Simulation summary

At the r²SCAN+rVV10 level, a surface Al atom (bonded to 6 Ni and 4 Al, and to N of the adsorbate; level with the adsorbate-free surface's top heavy atom; one of 2 alike) beside adsorbed atomic N on bare NiAl(110) surface (θ = 1.08 nm⁻²) (remark: a bond of the surface opens) shows a shortest bond length Al-Ni of 2.47 Å, a longest bond length Al-Ni of 2.65 Å, a shortest bond length Al-Al of 2.79 Å, a longest bond length Al-Al of 3.00 Å and a bond length Al-N (to the adsorbate) of 1.94 Å.